{"compound": "wurtzite GaN", "system": "Ti on the Ga site, net spin moment: 0 μB for charge +1, 1 μB for charge 0", "method": "DD-r²SCAN", "generalized coordinate change ΔQ, charge states +1/0 [amu^½ Å]": 1.13, "largest shift in atomic position between the relaxed +1 and 0 charge states [Å]": 0.10}
{"compound": "beta-Si3N4", "system": "P on the N site, N site type: 3 × Si at mean 1.74 Å, spin polarization 1 μB at q = +1 and 0 μB at q = 0, metastable minimum used for q = +1", "method": "DFT-r2SCAN", "remark": "one charge is never the lowest (negative U)", "generalized coordinate change ΔQ, charge states +1/0 [amu^½ Å]": 4.23, "largest shift in atomic position between the relaxed +1 and 0 charge states [Å]": 0.68}
{"compound": "O-vacancy defect near the interface of an amorphous Al2O3 film on amorphous In3GaZn2O8", "system": "site in the amorphous Al2O3 film, 4.2 Å off interface 1, CN = 3 (Al)", "method": "DFT-HSE06", "remark": "one site in one model; one charge is only metastable; not converged with the cell's size; a lower structure may be missing; this method missed its lab check; includes rebonding", "offset ΔQ of the potential energy minima in the configuration coordinate diagram, +2/0 [amu^½ Å]": 15.2}
{"compound": "diamond cubic Si", "space_group": "Fd-3m", "system": "Ta on a lattice site, net spin moment: 0 μB for charge +1, 1 μB for charge 0", "method": "DFT-r2SCAN", "generalized coordinate change ΔQ, charge states +1/0 [amu^½ Å]": 11.70, "largest shift in atomic position between the relaxed +1 and 0 charge states [Å]": 0.79}
{"compound": "monoclinic HfO2", "space_group": "P21/c", "system": "interstitial F, net spin 1 μB at charge 0 and 0 μB at charge -1, in a metastable form at charge -1", "method": "DD-r²SCAN", "generalized coordinate change ΔQ, charge states 0/-1 [amu^½ Å]": 4.19, "largest shift in atomic position between the relaxed 0 and -1 charge states [Å]": 0.32}
{"compound": "alpha-quartz SiO2", "space_group": "P3_221", "system": "F on the O site, total magnetic moment 1 μB for q = 0 and 0 μB for q = -1, metastable configuration at q = -1", "method": "DFT-r2SCAN", "remark": "one charge is never the lowest (negative U)", "generalized coordinate change ΔQ, charge states 0/-1 [amu^½ Å]": 2.81, "largest shift in atomic position between the relaxed 0 and -1 charge states [Å]": 0.27}
{"compound": "4H-SiC", "system": "Cd on the Si site, h configuration on the Si sublattice, M(q = 0) = 2 μ_B, M(q = -1) = 1 μ_B", "method": "HISS", "generalized coordinate change ΔQ, charge states 0/-1 [amu^½ Å]": 1.00, "largest shift in atomic position between the relaxed 0 and -1 charge states [Å]": 0.06}
{"compound": "zinc-blende SiGe", "system": "Si vacancy adjacent to F in an interstitial position, ordered alloy, total magnetic moment 1 μB for q = 0 and 2 μB for q = -1", "method": "DFT-r2SCAN", "remark": "the same atoms are lower as another defect; the spin is unsure", "generalized coordinate change ΔQ, charge states 0/-1 [amu^½ Å]": 2.10, "largest shift in atomic position between the relaxed 0 and -1 charge states [Å]": 0.11}